r2SCAN+rVV10 gives a substrate-free TiO2 film (tetragonal rutile, P42/mnm) with (110) orientation and 6 layers of cations (2×1 cell with bare faces: 2 Y substituted for Ti, 1 V_O, 38 Å² cell, dopant layer = 2nd cation layer from the surface) (remark: not checked against measurements) a mean effective coordination number of Y of 6.7, a mean bond length of Y of 2.301 Å, a mean Bader charge of Y of 2.24 e, a shortest distance from Y to Y of 4.04 Å, a shortest distance from Y to O vacancy of 1.04 Å and a mean change in the bond vectors far from the dopants of 0.03 Å. r2SCAN+rVV10 predicts that an unsupported 6-cation-layer Hf0.5Zr0.5O2 (-111) slab cleaved from the monoclinic P21/c phase (Hf and Zr in alternate planes, 2×1 cell, bare, doped with 2 Y for Hf and 1 O vacancy per 88 Å² cell, dopants in the second cation layer) (remark: not checked against measurements; includes a move of the O vacancy to the surface) has a mean effective coordination number of Y of 6.75, a mean bond length of Y of 2.270 Å, a mean Bader charge of Y of 2.24 e, a shortest distance from Y to Y of 3.85 Å, a shortest distance from Y to O vacancy of 4.82 Å and a mean change in the bond vectors far from the dopants of 0.03 Å.